## GaPO3S in P1
DFT (r2SCAN) results
elastic tensor component C24: -4.3 GPa
elastic tensor component C25: 0.3 GPa
elastic tensor component C26: 1.2 GPa
elastic tensor component C34: 10.4 GPa
elastic tensor component C35: 2.8 GPa
elastic tensor component C36: 3.1 GPa

## BaSrCaWO6 in P222
DFT (r2SCAN) results
Ba 5p electron count per atom (filled states): 5.9
DOS-weighted average of E − E_VBM over occupied Ba 5p states: -10.55 eV
W 5d electron count per atom (filled states): 3.0
DOS-weighted average of E − E_VBM over occupied W 5d states: -3.88 eV
O 2p electron count per atom (filled states): 5.1
DOS-weighted average of E − E_VBM over occupied O 2p states: -1.81 eV

## BaSrZnSe3 in Pnma
r2SCAN+rVV10 results
E_hull: 27 meV per atom
cohesive energy: 4.18 eV atom⁻¹
ρ_calc: 5.20 g/cm³

## Y2Ru2Si2C in C2/m
DFT (r2SCAN) results
mean atomic volume: 16.8 Å3/atom

## LiFePuO6 in P42nm
r2SCAN+U results
Fe atomic magnetic moment μ(Fe): 3.20 μB
Pu atomic magnetic moment μ(Pu): 1.33 μB

## Mg2Pd5Pt4 in P-1
DFT (r2SCAN) results
NN Mg–Pd separation: 2.70 angstrom
distance between nearest palladium atoms: 2.73 angstrom
NN Pd–Pt separation: 2.73 angstrom
distance between nearest platinum atoms: 2.73 angstrom

## KCr3S3 in P63/m
hybrid DFT (HSE06) results
calculated smallest valence-to-conduction band separation at the same k-point: 1.87 eV

## Mn7(HPO4)4(PO4)2 in P-1
r2SCAN+U results
NN H–O separation: 1.01 angstrom
NN P–O separation: 1.52 angstrom
NN Mn–O separation: 2.10 angstrom

## La2Ga3Al3 in P-6m2
DFT (r2SCAN) results
imaginary part of the interband dielectric function at 0.5 eV: 32
imaginary part of the interband dielectric function at 0.75 eV: 35
imaginary part of the interband dielectric function at 1 eV: 37
imaginary part of the interband dielectric function at 1.25 eV: 39
imaginary part of the interband dielectric function at 1.5 eV: 40
imaginary part of the interband dielectric function at 2 eV: 29

## MgGaAlS4 in Imma
DFT (r2SCAN) results
energy separation between the two highest valence bands: 0.22 eV

## MoNiPd4 in P2/m
DFT (r2SCAN) results
real relative permittivity (n² − k²) at 633 nm: -13
imaginary permittivity ε″ at 633 nm: 31

## Ca2NiIrSn2 in Ibam
DFT (r2SCAN) results
mean atomic volume: 22.8 Å3/atom

## TaCrCo in Imma
DFT (r2SCAN) results
average imaginary part of the interband relative permittivity (800–2500 nm): 50

## La4RuGe3 in Pmm2
DFT (r2SCAN) results
NN La–Ru separation: 2.39 angstrom
distance between nearest germanium atoms: 2.66 angstrom
NN Ru–Ge separation: 2.76 angstrom
NN La–Ge separation: 3.10 angstrom

## YScRhZn in F-43m
DFT (r2SCAN) results
average atomic basin volume of yttrium from Bader analysis: 15.0 Å^3
average atomic basin volume of scandium from Bader analysis: 11.9 Å^3
average atomic basin volume of rhodium from Bader analysis: 28.8 Å^3
average atomic basin volume of zinc from Bader analysis: 21.7 Å^3

## Ba2Ni2Al in C2/c
DFT (r2SCAN) results
free-carrier plasma frequency: 2.47 eV
rms electron group velocity at EF: 3.35 ×10⁵ m/s
electrical resistivity times electron MFP: 30.1 ×10⁻¹⁶ Ω m²
smallest principal plasma frequency: 1.71 eV
Drude plasma energy (maximum over directions): 3.25 eV
electrical resistivity times electron mean free path (ρ·λ) for transport along the best axis: 19.5 ×10⁻¹⁶ Ω m²

## CrNbO4 in P2/c
r2SCAN+U results
magnetic moment per atom: 0.00 μB/atom

## C6H10Br4FeN2 in P21/m
r2SCAN+rVV10 results
N 2p electron count per atom (filled states): 3.1
DOS-weighted average of E − E_VBM over occupied N 2p states: -7.85 eV
H 1s electron count per atom (filled states): 0.6
DOS-weighted average of E − E_VBM over occupied H 1s states: -6.95 eV
Fe 3d electron count per atom (filled states): 6.1
DOS-weighted average of E − E_VBM over occupied Fe 3d states: -4.83 eV

## Ti2Ni2AlBi in I-42d
DFT (r2SCAN) results
mean atomic volume: 16.9 Å3/atom

## Sr4PdAg in C2/c
DFT (r2SCAN) results
mean atomic volume: 37.0 Å3/atom

## Mg2Cu3Ga in P63/mmc
DFT (r2SCAN) results
compression modulus: 100 GPa

## SrAlNbO5 in C2/c
r2SCAN shifted to the HSE06 gap results
refractive index n along [010] at λ = 589 nm: 1.97
index of refraction at 589 nm approximately perpendicular to the bc-plane: 1.98
principal refractive index at 589 nm (axis inclined 5° to c): 2.02

## YRu6As4 in P-6m2
DFT (r2SCAN) results
mean atomic volume: 15.3 Å3/atom

## C2H3MnN9O in P21/c
r2SCAN+rVV10 results
largest sphere-integrated spin magnetic moment: 4.20 μB
average spin splitting within 1 eV below the valence band maximum: 0.011 eV
average spin splitting in the lowest 1 eV of unoccupied states: 0.014 eV
stabilization energy of the best altermagnetic state over the best competing magnetic state: 1.0 meV per magnetic atom

## Ca4Zn2N in I41/amd
DFT (r2SCAN) results
Zn 3d electron count per atom (filled states): 10
occupied Zn 3d band centre relative to EF: -6.99 eV
N 2p electron count per atom (filled states): 5.0
occupied N 2p band centre relative to EF: -2.52 eV

## Mn2Ni4Zn2C in I4/mmm
DFT (r2SCAN) results
mean atomic volume: 11.3 Å3/atom

## NaAg2AcCl6 in R3
r2SCAN+rVV10 results
effective mass of electrons: 0.42 m_0

## Zr2VNi in P4/mmm
DFT (r2SCAN) results
reflectance at a wavelength of 450 nm: 45 %
reflectance at a wavelength of 550 nm: 55 %
reflectance at a wavelength of 633 nm: 57 %
reflectance at a wavelength of 650 nm: 57 %

## MoNi in P21/m
DFT (r2SCAN) results
elastic tensor component C44: 107 GPa
elastic tensor component C55: 66.3 GPa
elastic tensor component C66: 88.0 GPa
elastic tensor component C15: -19.8 GPa
elastic tensor component C25: -37.3 GPa
elastic tensor component C35: 57.8 GPa

## PdIn in C2/m
DFT (r2SCAN) results
color coordinate L*: 78
a*: 8
CIE 1976 b* coordinate: -1
CIELAB chroma: 8

## LaRh2Ga3 in Cmcm
DFT (r2SCAN) results
Ga 4s electron count per atom (filled states): 1.1
occupied Ga 4s band centre relative to EF: -7.00 eV
Ga 4p electron count per atom (filled states): 2.0
occupied Ga 4p band centre relative to EF: -3.30 eV

## CuZnGe2O6 in C2/c
DFT (r2SCAN) results
remark: elastically unstable
elastic tensor component C44: 70.7 GPa
elastic tensor component C55: 41.8 GPa
elastic tensor component C66: 6.2 GPa
elastic tensor component C15: 43.0 GPa
elastic tensor component C25: 27.7 GPa
elastic tensor component C35: 30.2 GPa